First-principles data

Task: estimate the r²SCAN result for trigonal AcSi2H in P3m1, trigonal.
Answer: enthalpy of formation -0.39 eV/atom

Q: What does r²SCAN give for tetragonal NaFe2As2 in I4/mmm, tetragonal?
A: The enthalpy of formation is -0.30 eV/atom.

Task: estimate the r2SCAN+rVV10 result for monoclinic Sr2PbO3 in C2, monoclinic.
Answer: enthalpy of formation -2.43 eV/atom

Task: estimate the GGA-PBEsol result for monoclinic Zr2TiS4 in C2/m, monoclinic.
Answer: enthalpy of formation -1.64 eV/atom